Cl at the Σ9 (114)[1-10] symmetric tilt grain boundary in bcc Mo, areal solute density 1.19 atoms/nm² | RPBE (remark: the same calculation in r2SCAN missed its lab check) | most negative segregation energy among the sites, from the most stable site in bulk Mo (negative = attractive): -2.23 eV